First-principles data

vacancy-ordered double perovskite SnRb$_2$Cl$_6$ by PBEsol => average electron effective mass 0.48 m_0
cubic SrZrO3 (Pm-3m) by LAK => average electron effective mass 0.53 m_0